formula, space group, system, method, remark, distance between the Si-O neighbours that the load stretches most (at 37.5% tensile strain) [Å]
silica, No. 152, "α-quartz structure, uniaxial strain perpendicular to the (101̄0) plane, in-plane lattice parameters fixed", r²SCAN, "past the peak, where the crystal may have given way", 1.938